crystal, case, theory, Bader charge of the Sr atom [e], total Bader charge of the ligands [e], outward displacement of the Sr atom [Å], length of the Sr atom's shortest bond to the surface [Å], number of the Sr atom's remaining bonds to the surface
SrF2(111), "top Sr atom (originally bonded to 7 F) carrying 2 NMe2 (the surface has 2 F fewer), 1.29 nm² cell", r²SCAN+rVV10, 1.67, -1.61, 0.05, 2.48, 5